Hf-Al compound Hf3Al2, (100) slab, approximately 11 Å thick | GGA-PBEsol | a-axis lattice constant: 6.859 angstrom | b-axis lattice constant: 7.482 angstrom | average nearest-neighbor distance: 2.748 angstrom | thickness t measured between outermost atomic centres: 10.18 angstrom